- CSe2 (carbon diselenide) (space group #136), at a pressure of 3 GPa: LDA (remark: doubtful) hole effective mass (harmonic mean over directions) 0.487 m_0